Relaxed structures from a DFT study of CH3 adsorbed on Al/Sc-terminated Al3Sc(111) precovered with 8.6 CH3 per nm²

They can include metastable forms and reference structures, such as a clean host or a free molecule. Learned potentials proposed many of the starting structures, and made any amorphous part.

A slab (Al48C11H33Sc16), relaxed in rev-vdW-DF2 with the first 32 atoms held:
108
Lattice="11.5808 0 0 -5.7904 10.0292 0 0 0 22.5" pbc="T T F"
Sc 0 0 6
Al 2.895 0 6
Sc 5.79 0 6
Al 8.686 0 6
Al -1.448 2.507 6
Al 1.448 2.507 6
Al 4.343 2.507 6
Al 7.238 2.507 6
Sc -2.895 5.015 6
Al 0 5.015 6
Sc 2.895 5.015 6
Al 5.79 5.015 6
Al -4.343 7.522 6
Al -1.448 7.522 6
Al 1.448 7.522 6
Al 4.343 7.522 6
Al 1.448 0.836 8.364
Al 4.343 0.836 8.364
Al 7.238 0.836 8.364
Al 10.133 0.836 8.364
Sc 0 3.343 8.364
Al 2.895 3.343 8.364
Sc 5.79 3.343 8.364
Al 8.686 3.343 8.364
Al -1.448 5.85 8.364
Al 1.448 5.85 8.364
Al 4.343 5.85 8.364
Al 7.238 5.85 8.364
Sc -2.895 8.358 8.364
Al 0 8.358 8.364
Sc 2.895 8.358 8.364
Al 5.79 8.358 8.364
Al 0.03 1.648 10.731
Al 5.816 1.638 10.668
Sc 8.702 1.679 10.714
Al -1.471 4.179 10.725
Al 1.466 4.205 10.743
Al -2.887 6.657 10.726
Sc -0.003 6.689 10.748
Al 2.918 6.654 10.732
Al -4.376 9.194 10.736
Al -1.458 9.212 10.715
Al 1.437 9.185 10.722
Sc 2.911 1.677 10.774
Al 4.334 4.165 10.751
Al 7.231 4.19 10.75
Sc 5.786 6.699 10.771
Al 4.33 9.225 10.762
Al 7.104 2.406 12.945
Al 1.359 2.419 13.044
Al -1.478 2.646 13.019
Al 0.118 4.988 13.038
Al -1.559 7.416 13.009
Al 1.41 7.656 13.012
Al -2.77 9.993 13.046
Al 8.726 0.079 13.112
Al 4.375 2.626 13.097
Al 5.896 5.006 13.061
Al 4.221 7.453 13.051
Al -4.385 7.666 13.055
Sc -0.018 10.014 13.075
Sc 11.552 0.025 13.183
Sc 2.902 5.011 13.188
Sc 8.666 5.01 13.159
C 4.017 0.171 14.913
C 9.535 3.278 14.944
C -1.927 6.658 14.938
C 0.857 8.452 14.901
C 9.519 0.044 15.039
C 0.905 1.712 14.982
C 3.84 3.301 15.024
C 6.705 4.989 14.982
C 0.915 5.075 14.985
C 3.883 6.71 14.991
C -4.803 8.378 14.985
H 5.01 0.646 15.085
H 0.928 9.533 15.145
H 7.643 4.489 15.247
H -2.859 6.162 15.248
H -0.045 1.235 15.261
H 8.636 2.784 15.344
H -2.05 4.319 15.299
H 1.829 4.554 15.309
H 2.964 6.191 15.3
H -4.886 9.442 15.255
H 4.689 9.614 15.322
H 3.355 0.893 15.399
H 0.818 2.701 15.45
H 3.894 4.344 15.366
H -2.034 7.639 15.419
H 1.72 8.031 15.437
H -0.031 8.058 15.406
H 9.456 1.009 15.55
H 1.69 1.188 15.538
H 2.972 2.845 15.51
H 4.728 2.837 15.486
H -1.189 2.857 15.487
H 5.969 4.33 15.462
H 0.12 4.501 15.485
H 6.686 5.943 15.524
H 0.919 6.063 15.46
H -1.101 6.163 15.456
H 4.721 6.209 15.486
H 3.779 7.686 15.485
H 5.975 7.856 15.518
H -3.864 8.1 15.482
H 2.995 9.428 15.536
H -1.79 9.306 15.551

A slab (Al48C11H33Sc16), relaxed in rev-vdW-DF2 with the first 32 atoms held:
108
Lattice="11.5808 0 0 -5.7904 10.0292 0 0 0 22.5" pbc="T T F"
Sc 0 0 6
Al 2.895 0 6
Sc 5.79 0 6
Al 8.686 0 6
Al -1.448 2.507 6
Al 1.448 2.507 6
Al 4.343 2.507 6
Al 7.238 2.507 6
Sc -2.895 5.015 6
Al 0 5.015 6
Sc 2.895 5.015 6
Al 5.79 5.015 6
Al -4.343 7.522 6
Al -1.448 7.522 6
Al 1.448 7.522 6
Al 4.343 7.522 6
Al 1.448 0.836 8.364
Al 4.343 0.836 8.364
Al 7.238 0.836 8.364
Al 10.133 0.836 8.364
Sc 0 3.343 8.364
Al 2.895 3.343 8.364
Sc 5.79 3.343 8.364
Al 8.686 3.343 8.364
Al -1.448 5.85 8.364
Al 1.448 5.85 8.364
Al 4.343 5.85 8.364
Al 7.238 5.85 8.364
Sc -2.895 8.358 8.364
Al 0 8.358 8.364
Sc 2.895 8.358 8.364
Al 5.79 8.358 8.364
Al 5.81 1.633 10.656
Al 0.026 1.654 10.715
Sc 8.694 1.661 10.742
Al -1.47 4.162 10.739
Al 1.47 4.215 10.742
Al 7.228 4.186 10.75
Al -2.888 6.647 10.723
Al 2.92 6.66 10.739
Al -4.358 9.184 10.71
Al -1.452 9.206 10.705
Al 1.445 9.181 10.738
Al 4.344 9.227 10.734
Sc 2.907 1.675 10.764
Al 4.334 4.17 10.755
Sc -0.008 6.685 10.758
Sc 5.78 6.703 10.774
Al 7.08 2.416 12.919
Al 1.359 2.44 13.009
Al -1.484 2.609 13.04
Al -1.583 7.414 13.026
Al -4.385 7.676 13.034
Al 1.405 7.658 13.018
Al -2.754 9.995 13.018
Sc 0.035 0.033 13.115
Al 4.355 2.632 13.088
Al 0.113 4.988 13.062
Al 5.885 5.021 13.069
Al 4.198 7.516 13.07
Sc -0.03 10.013 13.069
Sc 2.904 5.039 13.202
Sc 8.658 4.996 13.163
Al 8.744 0.089 13.307
C 4.035 0.175 14.897
C 0.891 1.596 14.906
C 0.797 8.422 14.889
C 6.654 8.473 14.935
C 3.786 3.291 15.014
C 9.569 3.272 14.956
C 6.686 4.869 14.986
C 0.873 5.076 15.012
C -2.055 6.709 14.955
C 3.91 6.71 15.002
H 5.004 0.697 15.067
H -0.085 1.144 15.149
H 7.65 4.398 15.211
H -2.943 6.106 15.204
H 5.724 9.014 15.204
H 0.836 9.489 15.177
H -2.002 4.318 15.299
H 1.818 4.604 15.322
C 9.018 0.218 15.374
H 3.339 0.864 15.384
H 0.829 2.575 15.404
H 8.68 2.783 15.374
H 5.986 4.141 15.416
H 3.845 4.33 15.37
H 2.962 6.275 15.354
H 6.504 7.505 15.431
H -2.324 7.667 15.421
H -0.094 7.992 15.357
H 1.66 8.009 15.431
H 1.633 1.018 15.467
H -1.156 2.842 15.494
H 2.903 2.837 15.473
H 4.654 2.812 15.497
H 0.118 4.459 15.521
H 0.838 6.062 15.49
H 4.726 6.164 15.487
H -1.22 6.295 15.534
H 3.907 7.707 15.467
H -4.106 8.968 15.474
H -1.723 9.303 15.522
H 6.634 5.767 15.619
H 9.943 0.668 15.756
H 8.198 0.844 15.762
H 3.132 9.272 15.865

A slab (Al48C11H33Sc16), relaxed in rev-vdW-DF2 with the first 32 atoms held:
108
Lattice="11.5808 0 0 -5.7904 10.0292 0 0 0 22.5" pbc="T T F"
Sc 0 0 6
Al 2.895 0 6
Sc 5.79 0 6
Al 8.686 0 6
Al -1.448 2.507 6
Al 1.448 2.507 6
Al 4.343 2.507 6
Al 7.238 2.507 6
Sc -2.895 5.015 6
Al 0 5.015 6
Sc 2.895 5.015 6
Al 5.79 5.015 6
Al -4.343 7.522 6
Al -1.448 7.522 6
Al 1.448 7.522 6
Al 4.343 7.522 6
Al 1.448 0.836 8.364
Al 4.343 0.836 8.364
Al 7.238 0.836 8.364
Al 10.133 0.836 8.364
Sc 0 3.343 8.364
Al 2.895 3.343 8.364
Sc 5.79 3.343 8.364
Al 8.686 3.343 8.364
Al -1.448 5.85 8.364
Al 1.448 5.85 8.364
Al 4.343 5.85 8.364
Al 7.238 5.85 8.364
Sc -2.895 8.358 8.364
Al 0 8.358 8.364
Sc 2.895 8.358 8.364
Al 5.79 8.358 8.364
Al -0.032 1.639 10.736
Al 5.774 1.639 10.731
Sc 2.89 1.668 10.747
Al 1.453 4.166 10.721
Al 4.344 4.19 10.709
Al 7.266 4.175 10.732
Al -2.933 6.659 10.735
Sc -0.023 6.688 10.716
Al 2.863 6.655 10.673
Al -4.372 9.214 10.737
Al -1.425 9.188 10.721
Al 1.446 9.197 10.747
Al 4.348 9.175 10.748
Sc 8.681 1.678 10.769
Al -1.447 4.205 10.759
Sc 5.767 6.684 10.776
Al 4.437 2.399 13.017
Al 1.471 2.633 13.002
Al 7.261 2.645 13.049
Al 5.642 4.968 13.046
Al 1.561 7.419 12.953
Al -1.433 7.652 13.014
Al -3.037 9.994 13.036
Al -1.351 2.437 13.056
Sc 2.898 4.992 13.071
Al -0.067 5.086 13.109
Al -4.277 7.432 13.055
Al 4.297 7.633 13.092
Al 2.766 10.013 13.06
Sc -2.891 5.031 13.182
Sc 0.001 10.014 13.157
Sc 5.764 10.017 13.186
C 4.799 1.643 14.945
C 2.009 3.434 14.892
C 4.631 5.185 14.91
C -0.874 8.287 14.942
C 1.953 0.059 14.981
C 10.572 1.698 14.992
C 7.675 3.361 14.98
C -0.861 5.057 15.035
C -3.824 6.728 14.99
C 4.816 8.311 15.022
C 1.955 10.009 14.982
H 1.94 4.516 15.136
H 3.646 5.674 15.082
H 5.724 1.13 15.248
H -0.095 1.164 15.292
H 7.739 4.425 15.253
H -1.817 4.59 15.319
H -2.878 6.238 15.262
H 0.024 7.794 15.343
H -0.87 9.328 15.296
H 1.025 9.497 15.255
H -4.746 9.561 15.306
H 4.92 2.617 15.439
H 1.149 3.014 15.431
H 2.899 3.041 15.393
H 5.304 5.895 15.399
H 4.768 9.356 15.36
H 7.758 0.935 15.52
H 1.946 1.046 15.457
H 3.967 1.152 15.457
H 9.731 1.201 15.486
H -0.89 2.666 15.496
H 8.486 2.849 15.511
H 6.74 3.066 15.475
H 4.633 4.287 15.54
H -0.122 4.415 15.53
H -0.802 6.021 15.548
H 6.968 6.205 15.541
H -3.727 7.711 15.469
H -1.732 7.866 15.483
H 3.925 7.853 15.485
H 5.682 7.852 15.508
H 2.702 9.361 15.458
H -3.038 9.517 15.475

A slab (Al48C11H33Sc16), relaxed in rev-vdW-DF2 with the first 32 atoms held:
108
Lattice="11.5808 0 0 -5.7904 10.0292 0 0 0 22.5" pbc="T T F"
Sc 0 0 6
Al 2.895 0 6
Sc 5.79 0 6
Al 8.686 0 6
Al -1.448 2.507 6
Al 1.448 2.507 6
Al 4.343 2.507 6
Al 7.238 2.507 6
Sc -2.895 5.015 6
Al 0 5.015 6
Sc 2.895 5.015 6
Al 5.79 5.015 6
Al -4.343 7.522 6
Al -1.448 7.522 6
Al 1.448 7.522 6
Al 4.343 7.522 6
Al 1.448 0.836 8.364
Al 4.343 0.836 8.364
Al 7.238 0.836 8.364
Al 10.133 0.836 8.364
Sc 0 3.343 8.364
Al 2.895 3.343 8.364
Sc 5.79 3.343 8.364
Al 8.686 3.343 8.364
Al -1.448 5.85 8.364
Al 1.448 5.85 8.364
Al 4.343 5.85 8.364
Al 7.238 5.85 8.364
Sc -2.895 8.358 8.364
Al 0 8.358 8.364
Sc 2.895 8.358 8.364
Al 5.79 8.358 8.364
Al 0.021 1.636 10.652
Sc 2.915 1.674 10.709
Al 5.826 1.656 10.739
Al 1.445 4.192 10.739
Al 4.317 4.178 10.719
Al 7.253 4.213 10.749
Al -2.875 6.658 10.732
Al 2.903 6.659 10.722
Al -4.353 9.184 10.715
Al -1.451 9.222 10.749
Al 1.413 9.197 10.732
Al 4.326 9.21 10.707
Sc 8.705 1.687 10.793
Al -1.454 4.164 10.761
Sc -0.006 6.696 10.768
Sc 5.788 6.694 10.764
Al 1.322 2.396 12.905
Al 4.311 2.639 13.032
Al 0.116 4.986 13.042
Al -1.585 7.442 13.042
Al 4.222 7.422 13.02
Al -4.383 7.68 13.03
Al 1.41 7.665 13.043
Al 3.003 9.988 13.016
Al 2.97 0.04 13.075
Al 7.15 2.447 13.078
Al 5.89 4.987 13.064
Sc 5.761 10.021 13.053
Sc 5.768 0.023 13.185
Al -1.382 2.62 13.161
Sc 2.878 5.009 13.152
Sc 8.68 5.021 13.197
C 3.56 3.132 14.926
C -4.787 8.646 14.894
C 3.964 9.985 14.9
C 3.796 0.053 15.019
C 6.837 1.758 15.02
C 0.989 4.992 14.954
C 6.671 5.145 15.002
C -1.943 6.613 14.971
C 3.925 6.685 14.959
C 0.978 8.343 14.986
H -4.813 9.753 15.029
C -1.741 3.189 15.129
H 10.66 0.541 15.154
H 2.726 2.472 15.209
H 3.961 5.626 15.25
H 4.675 0.632 15.34
H 6.691 0.714 15.338
H 3.256 4.117 15.3
H 7.631 4.719 15.332
H -1.777 5.566 15.264
H 1.875 5.557 15.276
H 0.086 8.912 15.294
H 8.956 0.493 15.428
H 1.066 3.985 15.387
H 6.62 6.145 15.449
H 4.844 7.051 15.429
H -3.846 8.402 15.398
H 4.054 9.015 15.398
H 2.964 0.584 15.502
H 7.793 2.031 15.482
H 6.077 2.353 15.539
H 8.997 3.801 15.482
H 5.936 4.519 15.534
H 0.176 5.503 15.487
H -2.858 6.934 15.481
H -1.116 7.135 15.473
H 3.091 7.15 15.496
H 0.832 7.378 15.49
H 5.996 8.249 15.534
H 1.838 8.816 15.474
H -1.943 9.1 15.503
H 9.687 2.232 15.644
H 4.405 2.873 15.582
H -0.833 3.619 15.561

A slab (Al48C10H30Sc16), relaxed in rev-vdW-DF2 with the first 32 atoms held:
104
Lattice="11.5808 0 0 -5.7904 10.0292 0 0 0 22.5" pbc="T T F"
Sc 0 0 6
Al 2.895 0 6
Sc 5.79 0 6
Al 8.686 0 6
Al -1.448 2.507 6
Al 1.448 2.507 6
Al 4.343 2.507 6
Al 7.238 2.507 6
Sc -2.895 5.015 6
Al 0 5.015 6
Sc 2.895 5.015 6
Al 5.79 5.015 6
Al -4.343 7.522 6
Al -1.448 7.522 6
Al 1.448 7.522 6
Al 4.343 7.522 6
Al 1.448 0.836 8.364
Al 4.343 0.836 8.364
Al 7.238 0.836 8.364
Al 10.133 0.836 8.364
Sc 0 3.343 8.364
Al 2.895 3.343 8.364
Sc 5.79 3.343 8.364
Al 8.686 3.343 8.364
Al -1.448 5.85 8.364
Al 1.448 5.85 8.364
Al 4.343 5.85 8.364
Al 7.238 5.85 8.364
Sc -2.895 8.358 8.364
Al 0 8.358 8.364
Sc 2.895 8.358 8.364
Al 5.79 8.358 8.364
Al -0.026 1.667 10.722
Al 1.458 4.179 10.724
Al 4.351 4.183 10.714
Al 7.271 4.159 10.749
Sc -0.028 6.684 10.716
Al 2.882 6.677 10.683
Sc 5.785 6.666 10.733
Al -4.348 9.207 10.739
Al -1.414 9.187 10.726
Al 4.372 9.181 10.682
Al 5.78 1.627 10.752
Sc 2.89 1.672 10.764
Sc 8.686 1.656 10.804
Al -1.459 4.205 10.761
Al -2.933 6.667 10.757
Al 1.467 9.185 10.77
Al 1.548 7.415 12.943
Al 1.485 2.675 13.022
Al -1.447 7.657 13.031
Al 4.32 7.668 12.975
Al -3.024 9.983 13.046
Sc 0.003 0.036 13.114
Al -1.337 2.447 13.06
Al 4.44 2.4 13.056
Al 7.252 2.628 13.088
Sc 2.913 5.022 13.075
Al 5.651 4.976 13.05
Al -0.089 5.065 13.111
Al 7.222 7.454 13.123
Sc 8.66 5.034 13.219
Al 2.83 9.936 13.164
Sc 0.015 9.996 13.203
C 1.82 0.017 14.946
C 1.979 3.511 14.911
C 4.619 5.294 14.901
C 10.598 1.535 14.95
C 4.787 1.678 14.998
C 7.633 3.318 15.041
H 3.653 5.833 15.046
C -0.777 8.255 14.951
H 1.988 4.604 15.117
C -0.89 5.075 15.051
C 7.564 6.793 15.084
C 2.102 9.795 15.103
H 10.522 0.447 15.167
H -4.914 9.515 15.197
H 5.698 1.129 15.288
H 0.173 7.845 15.323
H 1.072 3.208 15.449
H 8.543 3.836 15.385
H -1.852 5.525 15.354
H 7.59 5.748 15.428
H 5.324 6.001 15.352
H 2.527 8.829 15.427
H -0.905 9.264 15.374
H 1.052 9.753 15.422
H 1.796 0.986 15.462
H 3.94 1.201 15.509
H -0.117 1.905 15.513
H 9.711 1.942 15.452
H 7.704 2.333 15.527
H 4.955 2.644 15.498
H 2.825 3.073 15.454
H 6.773 3.82 15.505
H -0.83 4.093 15.539
H -0.145 5.722 15.541
H 6.637 7.199 15.521
H -1.558 7.683 15.469
H -3.218 9.432 15.466
H 4.585 4.419 15.568
H -3.209 7.325 15.598
H 8.342 0.551 15.725
